Calculations on an Au-for-Mg substitution in rocksalt MgO (total magnetic moment 2 μB for q = +1 and 1 μB for q = 0) with r2SCAN (remark: the spin is unsure; the carrier changes its orbital on the way; such barriers missed their lab check, and real ones can be far lower) yield a Marcus capture barrier (electron capture at charge +1) of 1.46 eV, a classical capture barrier from the configuration-coordinate curves (hole capture at charge 0) of 0.11 eV and a Marcus capture barrier (hole capture at charge 0) of 0.08 eV.

With DD-r²SCAN, we obtain for Mo on Ga's site in β-Ga2O3 (C2/m) (on the Ga site with 6 O neighbours at a mean 2.00 Å, net spin 2 μB at charge +1 and 3 μB at charge 0) (remark: the host also self-traps holes; such barriers missed their lab check, and real ones can be far lower) a Marcus capture barrier (hole capture at charge 0) of 1.57 eV.

Calculations on an interstitial C atom in baddeleyite (ZrO2) (total magnetic moment 0 μB for q = +2 and 1 μB for q = +1) with HSE06 (remark: one charge is never the lowest (negative U); such barriers missed their lab check, and real ones can be far lower) yield a Marcus capture barrier (electron capture at charge +2) of 0.00 eV.

Calculations on a Li–Mg defect pair (Li_Ga–Mg_Ga) in wurtzite GaN (P63mc) (total magnetic moment 2 μB for q = +1 and 1 μB for q = 0) with DD-r²SCAN (remark: the same atoms are lower as another defect; from an extrapolated curve; such barriers missed their lab check, and real ones can be far lower) yield a Marcus capture barrier (electron capture at charge +1) of 0.89 eV, a classical capture barrier from the configuration-coordinate curves (hole capture at charge 0) of 0.01 eV and a Marcus capture barrier (hole capture at charge 0) of 0.01 eV.

With HISS, we obtain for a C–O defect pair (C_i–O_i) in 4H-SiC (total magnetic moment 1 μB for q = +1 and 0 μB for q = 0) (remark: such barriers missed their lab check, and real ones can be far lower) a Marcus capture barrier (hole capture at charge 0) of 0.72 eV.

With HSE06, we obtain for a Ru-for-Cd substitution in cubic CdTe (total magnetization (μB): 3 for q = +1, 4 for q = 0, metastable minimum for q = +1) (remark: a lower electronic state was found; from an extrapolated curve; such barriers missed their lab check, and real ones can be far lower) a Marcus capture barrier (electron capture at charge +1) of 1.17 eV, a classical capture barrier from the configuration-coordinate curves (hole capture at charge 0) of 0.01 eV and a Marcus capture barrier (hole capture at charge 0) of 0.01 eV.

Calculations on Hf on Si's site next to a vacancy of N in beta-Si3N4 (P63/m) (on the N site with 3 Si neighbours at a mean 1.73 Å, net spin 0 μB at charge +3 and 1 μB at charge +2, in a metastable form at charge +2) with r2SCAN (remark: one charge is never the lowest (negative U); one vibration describes it poorly; one charge would lose its carrier to a band; from an extrapolated curve; such barriers missed their lab check, and real ones can be far lower) yield a Marcus capture barrier (electron capture at charge +3) of 2.15 eV and a Marcus capture barrier (hole capture at charge +2) of 0.51 eV.

Calculations on Ni on Ti's site in rutile TiO2 (P42/mnm) (net spin 1 μB at charge -1 and 2 μB at charge -2) with r2SCAN (remark: the carrier changes its orbital on the way; depends on the cell's size; the host also self-traps holes; such barriers missed their lab check, and real ones can be far lower) yield a Marcus capture barrier (hole capture at charge -2) of 0.03 eV.

Calculations on a Re-for-Ti substitution in tetragonal TiSrO3 (I4/mcm) (total magnetic moment 0 μB for q = +3 and 1 μB for q = +2) with r2SCAN (remark: the carrier changes its orbital on the way; depends on the cell's size; may include a distortion of the host itself; such barriers missed their lab check, and real ones can be far lower) yield a Marcus capture barrier (electron capture at charge +3) of 0.00 eV, a classical capture barrier from the configuration-coordinate curves (hole capture at charge +2) of 0.20 eV and a Marcus capture barrier (hole capture at charge +2) of 0.24 eV.

With HISS, we obtain for an Os-for-Ga substitution in ZB GaAs (total magnetic moment 0 μB for q = +1 and 1 μB for q = 0) (remark: such barriers missed their lab check, and real ones can be far lower) a Marcus capture barrier (electron capture at charge +1) of 0.73 eV, a classical capture barrier from the configuration-coordinate curves (hole capture at charge 0) of 0.68 eV and a Marcus capture barrier (hole capture at charge 0) of 0.56 eV.

Calculations on a Zn–vacancy defect pair (Zn_Ga–Va_Ga) in ZnGaInO4 (P2/m) (cation-ordered structure, total magnetic moment 0 μB for q = -2 and 1 μB for q = -3, metastable configuration at q = -2) with HISS (remark: one charge is never the lowest (negative U); may be a broken-symmetry spin state; a lower electronic state was found; the pair isn't bound at some charges; the carrier's state changes on the way, so the curve is extrapolated; the carrier changes its orbital on the way; such barriers missed their lab check, and real ones can be far lower) yield a Marcus capture barrier (electron capture at charge -2) of 0.08 eV.

Calculations on a F-for-O substitution in bromellite (BeO) (total magnetic moment 0 μB for q = -1 and 1 μB for q = -2) with r2SCAN (remark: one charge is never the lowest (negative U); one charge would lose its carrier to a band; from an extrapolated curve; such barriers missed their lab check, and real ones can be far lower) yield a Marcus capture barrier (electron capture at charge -1) of 0.44 eV.

Calculations on a Ge-for-Y substitution in bixbyite Y2O3 (at the Y site with 6 O neighbors (average distance 2.28 Å), spin moment 0 μB in the -1 charge state and 1 μB in the -2 charge state, with the -1 charge state in a metastable structure) with r2SCAN (remark: one vibration describes it poorly; the host also self-traps holes; from an extrapolated curve; such barriers missed their lab check, and real ones can be far lower) yield a Marcus capture barrier (hole capture at charge -2) of 1.20 eV.

Calculations on a N-for-O substitution in HfO2 (Pca21) (O site with Hf coordination number 3 and average bond distance 2.10 Å, supercell moment 0 μB for charge +3, 1 μB for charge +2) with HISS (remark: it has rearranged away from the named sites; a lower electronic state was found; the carrier changes its orbital on the way; one vibration describes it poorly; such barriers missed their lab check, and real ones can be far lower) yield a Marcus capture barrier (electron capture at charge +3) of 0.15 eV, a classical capture barrier from the configuration-coordinate curves (hole capture at charge +2) of 0.15 eV and a Marcus capture barrier (hole capture at charge +2) of 0.14 eV.

Calculations on an Au-for-Ge substitution in rutile GeO2 (total magnetization (μB): 0 for q = +1, 1 for q = 0, metastable minimum for q = 0) with HISS (remark: the carrier changes its orbital on the way; such barriers missed their lab check, and real ones can be far lower) yield a Marcus capture barrier (electron capture at charge +1) of 0.33 eV, a classical capture barrier from the configuration-coordinate curves (hole capture at charge 0) of 0.34 eV and a Marcus capture barrier (hole capture at charge 0) of 0.30 eV.

With r2SCAN, we obtain for a Ge-for-Hf substitution in ordered Hf0.5Zr0.5O2 (Pc) (total magnetic moment 1 μB for q = +1 and 0 μB for q = 0) (remark: from an extrapolated curve; such barriers missed their lab check, and real ones can be far lower) a Marcus capture barrier (electron capture at charge +1) of 2.50 eV.

Calculations on a Cd-for-In substitution in bixbyite In2O3 (Ia-3) (In site with O coordination number 6 and average bond distance 2.19 Å, supercell moment 2 μB for charge +1, 1 μB for charge 0) with HISS (remark: the same atoms are lower as another defect; the carrier changes its orbital on the way; such barriers missed their lab check, and real ones can be far lower) yield a Marcus capture barrier (electron capture at charge +1) of 0.44 eV.

With HSE06, we obtain for an Ir-for-Ga substitution in zincblende GaP (F-43m) (total magnetization (μB): 0 for q = 0, 1 for q = -1, metastable minimum for q = -1) (remark: the spin is unsure; such barriers missed their lab check, and real ones can be far lower) a Marcus capture barrier (electron capture at charge 0) of 1.13 eV and a Marcus capture barrier (hole capture at charge -1) of 1.87 eV.

Calculations on a Zn–Na defect pair (Zn_Si–Na_i) in diamond cubic Si (total magnetic moment 1 μB for q = 0 and 0 μB for q = -1) with r2SCAN (remark: less sure for a partly filled level; depends on the cell's size; such barriers missed their lab check, and real ones can be far lower) yield a Marcus capture barrier (hole capture at charge -1) of 0.11 eV.

With DD-r²SCAN, we obtain for a Ni-for-La substitution in hexagonal La2O3 (total magnetization (μB): 2 for q = -1, 1 for q = -2, metastable minimum for q = -1) (remark: it has rearranged away from the named sites; the host also self-traps holes; such barriers missed their lab check, and real ones can be far lower) a Marcus capture barrier (hole capture at charge -2) of 1.57 eV.

Calculations on an interstitial H atom in zincblende BN (total magnetic moment 0 μB for q = +1 and 1 μB for q = 0) with r2SCAN (remark: such barriers missed their lab check, and real ones can be far lower) yield a Marcus capture barrier (electron capture at charge +1) of 0.26 eV and a Marcus capture barrier (hole capture at charge 0) of 1.75 eV.

Calculations on a Mg-vacancy complex (Mg_C–Va_C) in cubic diamond (C) (total magnetic moment 1 μB for q = +1 and 0 μB for q = 0) with DD-r²SCAN (remark: the spin is unsure; may be a broken-symmetry spin state; such barriers missed their lab check, and real ones can be far lower) yield a Marcus capture barrier (hole capture at charge 0) of 0.19 eV.